Calculated properties

formula & symmetry & case & observed & functional & remark & surface energy per unit area [J/m²] \\
\hline
scandium germanide (ScGe) & No. 63 & (001)-oriented surface, 16.8 Å thick & - & DFT (PBE) & doubtful: it includes the strain energy of another functional's geometry & 1.1 \\
aluminum yttrium oxide (AlYO3) & No. 156 & (11-20)-oriented surface, 9.9 Å thick & - & MACE-MPA-0+D3(BJ) (machine-learned potential) & - & 0.6 \\
SnGeO4 & No. 14 & (001)-oriented surface, 9.8 Å thick & - & SevenNet-0 (machine-learned potential) & - & 1.1 \\
MgAu2Al intermetallic & No. 194 & (10-10)-oriented surface, 11.5 Å thick & - & MACE-MPA-0 (machine-learned potential) & - & 1.1 \\
GaAlB2N4 & No. 8 & (010)-oriented surface, 5.7 Å thick & - & PET-OMat-S+D3(BJ) (machine-learned potential) & - & 1.5 \\
rock-salt VC & - & (001)-oriented surface, 18.5 Å thick & VC (Fm-3m): mean surface energy 1.35 J/m² & DFT (LDA) & doubtful: it includes the strain energy of another functional's geometry & 1.8 \\
magnesium tin nitride (MgSnN2) & No. 156 & (11-20)-oriented surface, 8.6 Å thick & - & vdW-DF2 & doubtful: it includes the strain energy of another functional's geometry & 1.3 \\
titanium tantalum nitride (TiTaN) & No. 65 & (100)-oriented surface, 3.5 Å thick & - & DFT (PBEsol) & doubtful: it includes the strain energy of another functional's geometry & 2.7 \\